Calculated properties

AgBi$_2$Cl$_8$ (P-1) was studied in r²SCAN+rVV10 shifted to the HSE06 gap, where its refractive index at 589 nm (at 61° from b) equals 1.61, its refractive index at 589 nm (at 53° from a) equals 1.98 and its refractive index at 589 nm (at 8° from c) equals 2.33.
La2Rh3PtP4 (P-4m2) was studied in r2SCAN meta-GGA, where its mean Bader basin volume (La) equals 19.5 Å³, its mean Bader basin volume (Rh) equals 16.7 Å³, its mean Bader basin volume (Pt) equals 19.5 Å³ and its mean Bader basin volume (P) equals 15.8 Å³.